Crystal, Symmetry, System, Theory, Remark, Adsorption energy of S by HSE06+D4 [eV]
stannite Cu2CdSnS4, I-42m, "(001) surface, slab: large", the study of adsorption in HSE06+D4 (starting from r2SCAN's structures), -, 1.14
MgZn3Te4, Pmn21, (230) surface, the study of adsorption in HSE06+D4 (starting from r2SCAN+rVV10's structures), -, 0.34
(010)-oriented Ga2 Te3 surface, Cc, -, the study of adsorption in HSE06+D4 (starting from r2SCAN+rVV10's structures), -, 0.14
(010)-oriented Ag1 Cu4 Sr1 surface, Cmmm, -, the study of adsorption in HSE06+D4 (starting from r2SCAN's structures), -, -2.31
(100)-oriented As1 P4 Y1 surface, P21/m, -, the study of adsorption in HSE06+D4 (starting from r2SCAN+rVV10's structures), -, -0.28
(111)-oriented In4 S4 Sn1 surface, Pa-3, -, the study of adsorption in HSE06+D4 (starting from r2SCAN's structures), -, -0.57
Cu2BeSnTe4, I-42m, (112) surface, the study of adsorption in HSE06+D4 (starting from r2SCAN+rVV10's structures), -, 0.13
(001)-oriented Al1 Sb3 Sr3 surface, Cmce, -, the study of adsorption in HSE06+D4 (starting from r2SCAN+rVV10's structures), -, -1.28
(112)-oriented Cu3 Ga5 Nd2 surface, P-4m2, -, the study of adsorption in HSE06+D4 (starting from r2SCAN's structures), -, -2.072
(10-14)-oriented As2 Ca1 Pt2 Zr1 surface, P63/mmc, -, the study of adsorption in HSE06+D4 (starting from r2SCAN's structures), -, -1.969
(110)-oriented Ag1 Cu4 Tb1 surface, F-43m, -, the study of adsorption in HSE06+D4 (starting from r2SCAN's structures), -, -2.78
HfNiSi, Pnma, (210) surface, the study of adsorption in HSE06+D4 (starting from r2SCAN's structures), -, -2.54
(021)-oriented D0a TiCu3 surface, -, -, the study of adsorption in HSE06+D4 (starting from r2SCAN's structures), -, -2.98
(001)-oriented Ag9 Cu31 surface, P1, -, the study of adsorption in HSE06+D4 (starting from r2SCAN's structures), -, -1.50
(010)-oriented As1 Cu1 Pt1 S2 surface, Cmc21, -, the study of adsorption in HSE06+D4 (starting from r2SCAN's structures), -, 0.62
Lu2Cu3Ga5, P-4m2, (103) surface, the study of adsorption in HSE06+D4 (starting from r2SCAN's structures), on one of two sides that nearly tie, -2.44
(0001)-oriented Al2 Nb1 Rh3 surface, P-3m1, -, the study of adsorption in HSE06+D4 (starting from r2SCAN's structures), -, -1.43
(10-11)-oriented B2 Dy1 Ir3 surface, P6/mmm, -, the study of adsorption in HSE06+D4 (starting from r2SCAN's structures), -, -2.73
(010)-oriented B1 Cu1 Ir1 surface, Fdd2, -, the study of adsorption in HSE06+D4 (starting from r2SCAN's structures), -, -1.86
Sc10Te19, P42/n, (100) surface, the study of adsorption in HSE06+D4 (starting from r2SCAN+rVV10's structures), -, -0.76
lautite (CuAsS), Pnma, (100) surface, the study of adsorption in HSE06+D4 (starting from r2SCAN's structures), -, 0.53
(10-10)-oriented Cu3 Sn1 surface, P63/mmc, -, the study of adsorption in HSE06+D4 (starting from r2SCAN's structures), -, -1.17